First-principles data

* crystalline Ti(NO3)4, molecular crystal, sp. gr. P21/c, Z(primitive) = 4: rev-vdW-DF2 mean r(Ti–O) 2.090 Å, nearest O–N distance between neighboring molecules 2.88 Å, shortest O···O contact between neighboring molecules 2.91 Å, shortest N···N contact between neighboring molecules 3.74 Å, nearest Ti–O distance between neighboring molecules 4.03 Å